An O atom (bonded to 4 Zn; 2.92 Å from the defect) at interstitial H (charge -1; as H on metal; nearest metals Zn at 1.6 Å, Zn at 1.7 Å, Ga at 2.3 Å, Zn at 2.9 Å and Zn at 3.0 Å) in In-Ga-Zn oxide (amorphous, 1:3:6 metal atomic ratio) was studied in DFT (r2SCAN) (remark: not checked against measurements; a learned potential made the glass; usually not the lowest form at this charge; without the cell's charged background, about 0.2 eV higher per unit of positive charge; with the core hole its sign may differ), where its initial-state chemical shift of the O 1s binding energy from its mean in the defect-free film equals -0.10 eV and its initial-state O 1s core-level binding energy shift relative to the same atom in the defect-free structure equals 0.22 eV.
Within RPBE ΔSCF on r2SCAN+rVV10 geometries, a Cl atom (bonded to Al and 2 Ru of the surface) of reacted AlMeCl2 (split into CH3AlCl (on Ru) and Cl (on Al and Ru)) on bare RuAl(110) (coverage 1.00 per nm²) (remark: its lab check passed, but had no case like this; other products may be lower) is found to have a Cl 2p3/2 core-electron binding energy (CEBE) from EF on a scale anchored to one measured line of 198.91 eV.